Simulation summary

AsSSc₃ (Pnma, orthorhombic) by r2SCAN (remark: the magnetic order is undecided) => magnetic moment per atom 0.09 μB/atom
wurtzite-stannite Cu₂HgS₄Si by r2SCAN => magnetic moment per atom 0.00 μB/atom
Ga₂Pd₅Tb (I4/mmm, tetragonal) by r2SCAN (remark: 4f moments left out) => magnetic moment per atom 0.00 μB/atom
C₄HfSc₅ (C2/m, monoclinic) by r2SCAN+rVV10 => magnetic moment per atom 0.11 μB/atom
CoIn31Sn16Se16 (P2) by r2SCAN+rVV10 => magnetic moment per atom 0.00 μB/atom
NbMo7F48 (Immm) by HSE06+D3 (remark: the magnetic order is undecided) => magnetic moment per atom 0.02 μB/atom
In₂Li₂S₆Si (Cc, monoclinic) by r2SCAN => magnetic moment per atom 0.00 μB/atom
CoFe₂Lu (R3̄m, rhombohedral) by r2SCAN => magnetic moment per atom 1.49 μB/atom